Calculated properties

1. thermal-mode ALD Mo on Mo(110) (precursor: Mo(C<sub>6</sub>H<sub>6</sub>)<sub>2</sub>, co-reactant: N<sub>2</sub>H<sub>4</sub>), doses: 10 Pa for 2 s then 100 Pa for 10 s, with 5 s purges: a mean-field microkinetic model on RPBE//rev-vdW-DF2 (worse than guessing on published processes) (remark: this model missed its lab check; the model has no sink for the precursor's carbon, so any that stays limits growth; saturation is unsure, as dense layers rebuild the surface; no growth of Mo, with solid Mo2C favoured; that may be false, as this functional puts deposition too far uphill; the precursor alone deposits more if its residues can form a compound; a gap in growth may be false, as a full layer can jam in the model) net areal density of Mo atoms added per cycle at 300 °C 0.00 atoms/nm²
2. thermal ALD process for MoSi<sub>2</sub> with a MoCl<sub>4</sub> dose, then a SiH<sub>3</sub>Cl dose, on Mo/Si-terminated tetragonal MoSi<sub>2</sub>(110), doses: 10 Pa for 2 s then 100 Pa for 10 s, with 5 s purges: a mean-field microkinetic model on RPBE//rev-vdW-DF2 (worse than guessing on published processes) (remark: this model missed its lab check; some by-products' volatility is assumed; self-limited growth; the amount may depend on the film's assumed reach) net areal density of Mo atoms added per cycle at 300 °C 12 atoms/nm², net areal density of Si atoms added per cycle at 300 °C 24 atoms/nm², net areal density of Mo atoms added per cycle at 400 °C 14 atoms/nm², net areal density of Si atoms added per cycle at 400 °C 27 atoms/nm²